Simulation summary

Formula & Symmetry & Theory & Incompressibility [GPa] \\
\hline
IrTi4Al5 & P4/mmm & PET-OMat-S (machine-learned potential) & 121 \\
ordered Ga$_{0.2}$Al$_{0.8}$P$_{0.4}$As$_{0.6}$ & I-4m2 & hybrid DFT (HSE06) & 79 \\